Calculated properties

At the scalar-relativistic r2SCAN level, an isolated system of one neutral chlorine atom and one neutral titanium atom (lowest-lying state found, taken as positive with the positive pole at Ti) shows a dipole moment at R = 1.1 Å of -0.11 D, a dipole moment at R = 1.2 Å of 0.16 D, a dipole moment at R = 1.3 Å of 0.81 D, a dipole moment at R = 1.4 Å of 0.95 D, a dipole moment at R = 1.5 Å of 0.90 D and a dipole moment at R = 1.6 Å of 0.84 D.
At the scalar-relativistic r2SCAN level, an isolated system of one neutral boron atom and one neutral bromine atom (lowest-lying state found, taken as positive with the positive pole at Br) shows a dipole moment at R = 0.125 Å of 0.82 D, a dipole moment at R = 0.15 Å of 0.62 D, a dipole moment at R = 0.2 Å of 0.30 D, a dipole moment at R = 0.25 Å of -1.30 D, a dipole moment at R = 0.3 Å of -0.81 D and a dipole moment at R = 0.35 Å of -1.37 D.
According to PBE0-D3(BJ), gaseous [BBr3]2 has a permanent electric dipole moment of 0.06 D, a highest occupied molecular orbital eigenvalue, ε<sub>HOMO</sub> of -8.24 eV, a calculated E<sub>LUMO</sub> − E<sub>HOMO</sub> of 6.12 eV, a ZPE of 32.2 kJ/mol, a S° at T = 298 K of 510 J/(mol K) and a strongest IR band position (harmonic) of 836 cm⁻¹.
According to rev-vdW-DF2, gaseous Zn(C9H12N2)(acac)2 (C9H12N2 has SMILES c1cc(N2CCCC2)ccn1) (from the crystal with space group Fdd2, 2 formula units per primitive cell) has a permanent electric dipole moment (μ) of 8.35 D, an average length of the Zn–O bonds of 2.047 Å and an average length of the Zn–N bonds of 2.057 Å.
According to ωB97M-V without VV10//ωB97X-D3(BJ), gaseous InMe(OH) (name: hydroxo(methyl)indium) has a net dipole moment of 1.98 D.
At the PBE0-D3(BJ) level, gaseous GeH3(OiPr) shows a permanent electric dipole moment of 1.10 D, a highest occupied molecular orbital eigenvalue, ε<sub>HOMO</sub> of -7.65 eV, a calculated E<sub>LUMO</sub> − E<sub>HOMO</sub> of 7.44 eV, a ZPE of 318.8 kJ/mol, a S° at T = 298 K of 367 J/(mol K) and a strongest IR band position (harmonic) of 2130 cm⁻¹.
At the scalar-relativistic r2SCAN level, an isolated pair of neutral F and Tc atoms (lowest electronic state found, positive if the Tc end is positive) shows a dipole moment at R = 0.2 Å of -0.23 D, a dipole moment at R = 0.25 Å of 0.10 D, a dipole moment at R = 0.3 Å of 0.10 D, a dipole moment at R = 0.35 Å of -0.09 D, a dipole moment at R = 0.4 Å of -0.37 D and a dipole moment at R = 0.45 Å of -1.04 D.
At the PBE0-D3(BJ) level, gaseous MnCp(CO)2(N2) shows a permanent electric dipole moment of 3.01 D, a highest occupied molecular orbital eigenvalue, ε<sub>HOMO</sub> of -6.49 eV, a calculated E<sub>LUMO</sub> − E<sub>HOMO</sub> of 5.91 eV, a ZPE of 294.5 kJ/mol, a S° at T = 298 K of 430 J/(mol K) and a strongest IR band position (harmonic) of 2053 cm⁻¹.